r²SCAN+rVV10 predicts that H2 adsorbed on a full inhibitor layer of isopropanol (bound by iPrOH → C3H7O* + ½ H2; 3.4 per nm²) on clean Cu(111) surface (surface cell area 1.48 nm²) (remark: this method missed its lab check on layers' densities and losses) has a molecular adsorption energy (negative if bound) of -0.07 eV. rev-vdW-DF2//r²SCAN+rVV10 predicts that (cyclopentadienyl)tris(dimethylamido)hafnium adsorbed on F/TiN(111) (1 ML, adsorbed at the next-layer N sites) (surface cell area 0.93 nm²) (remark: not checked against measurements) has a molecular adsorption energy (negative if bound) of -0.59 eV. rev-vdW-DF2//r²SCAN+rVV10 predicts that tetrakis(dimethylamido)hafnium adsorbed on a full inhibitor layer of pentanenitrile (bound by BuCN → C5H8N* + ½ H2; 2.5 per nm²) on clean Ru(0001) surface (surface cell area 1.57 nm²) (remark: not checked against measurements) has a molecular adsorption energy (negative if bound) of -0.68 eV. HSE06-D3(BJ)//r²SCAN+rVV10 gives bis(ethylbenzene)molybdenum adsorbed on amorphous SiO$_2$ with Si-bound CH$_3$ groups at an areal density of 4.1 nm⁻² (surface cell area 1.45 nm²) (remark: not checked against measurements; one patch of a glass that a learned potential made; the slab may have a lower form) a molecular adsorption energy (negative if bound) of -0.82 eV. optB88-vdW//r²SCAN+rVV10 gives H2 adsorbed on amorphous HfO2 with 6.7 OH per nm², carrying the product of Ru(dmbd)(CO)3 → Ru(dmbd)(CO)2* + CO (1.19 nm² cell) (remark: not checked against measurements; one patch of a glass that a learned potential made; the precursor's own reaction is doubtful) a molecular adsorption energy (negative if bound) of -0.14 eV. rev-vdW-DF2//r²SCAN+rVV10 predicts that isopropoxodimethylaluminium adsorbed on a full inhibitor layer of aniline (bound by aniline → C6H6N* + ½ H2; 2.7 per nm²), less one molecule per cell, on clean W(110) surface (surface cell area 1.48 nm²) (remark: not checked against measurements) has a molecular adsorption energy (negative if bound) of -1.78 eV.